- Fm-3m PbTe(100) on C2/m Al2O3(100): r2SCAN+rVV10 with HSE06 band edges hole barrier from the film into the substrate 3.25 eV
- SiO2(101) (P4_12_12)/Mg2Sn(111) interface: r2SCAN+rVV10 work of separation W_sep 1.86 J/m2, shortest interatomic distance across the interface 2.02 angstrom, dipole potential step across the interface 1.84 eV
- a-LaSmO3/GaN stack: r2SCAN with hybrid band edges (remark: a learned potential made the glass; 4f levels left out) VBO (barrier for holes) 0.347 eV
- F-43m CdSe(110) on P3121 Te(10-10): r2SCAN+rVV10 work of separation W_sep 0.44 J/m2, shortest interatomic distance across the interface 3.18 angstrom, dipole potential step across the interface 0.59 eV